Crystal; Space group; Functional; Smallest first-neighbour distance of tellurium [angstrom]; Longest center-to-vertex distance in the Te coordination polyhedron [angstrom]
monoclinic Cd₆S₂Se₃Te; #6; r2SCAN; 2.782; 2.803
monoclinic Ir₃Se₂Te₄; #12; r2SCAN; 2.592; 2.873
monoclinic Mg₂CdZnTe₄; #8; HSE06; 2.683; 2.838
monoclinic Ge₂BiSc₃Te₈; #6; r2SCAN+rVV10; 2.795; 3.362